DFT results

crystal, space group, case, functional, remark, result
gas-phase reaction WO2Br2 + H2 → WO2HBr + HBr, -, -, transition-state theory on r2SCAN-D4//PBE0-D3(BJ), not checked against measurements, log10 k_eff (s⁻¹) per molecule at 100 Pa co-reactant pressure and 200 °C -11.5; log10 k_eff (s⁻¹) per molecule at 100 Pa co-reactant pressure and 300 °C -8.8; log10 k_eff (s⁻¹) per molecule at 100 Pa co-reactant pressure and 400 °C -6.9
GaP (gallium phosphide), F4̄3m, "C_P at the (111) intrinsic stacking fault, charge -1", r2SCAN (VASP), -, "net atomic charge of C from Bader analysis, site nearest the fault plane -1.3 e; distance from C on the site closest to the fault plane to its nearest Ga neighbor 2.038 Å; distance of the C atom from its nominal position when occupying the site nearest the fault plane 0.00 Å; carbon Bader net charge away from the fault (bulk-like site) -1.3 e; shortest nearest-neighbour distance d(C–Ga) at a site remote from the fault 2.037 Å; distance of the C atom from its ideal site in the bulk-like region far from the fault 0.00 Å"
SiO₂ on Si₀.₅Ge₀.₅(001) pseudomorphic to Si, -, "Si dangling bond (backed by two Si and one Ge, a centre of the Pb family) near the interface, 0.9 Å into the Si0.5Ge0.5 from interface 1", HSE06 hybrid DFT, one site in one model; one charge is only metastable; this method failed its lab check on Si and SiC, "thermodynamic charge-state transition energy (+1/0) from the valence band top of Si₀.₅Ge₀.₅ -0.37 eV; trap depth below the Si₀.₅Ge₀.₅ conduction band edge, +1/0 transition 1.11 eV; (+1/0) charge transition level above the VBM of amorphous SiO₂ 3.62 eV; E_CBM(a-SiO₂) − ε(+1/0) 3.85 eV"
an O vacancy with added N near the interface of amorphous HfO2 on monolayer WSe2, -, 2.0 Å into the amorphous HfO2 from interface 1, r2SCAN+rVV10, one site in one model; a metastable level in HSE06; includes a wider rearrangement of the stack; the same calculation in HSE06 missed its lab check, (+1/0) charge transition level above the VBM of monolayer WSe₂ 0.12 eV